Mn4FeGe [Cm] was studied in r²SCAN, where its max. atomic moment equals 3.56 μ_B, its saturation magnetisation μ_0M_s equals 0.00 T, its absolute value of the spin polarization at E_F equals 0.00 % and its energy of the lowest non-ferromagnetic order relative to the ferromagnetic state equals -135 meV per magnetic atom.

BaCu3O4 [Cmmm] was studied in r2SCAN+rVV10, where its max. atomic moment equals 0.57 μ_B and its saturation magnetisation μ_0M_s equals 0.00 T.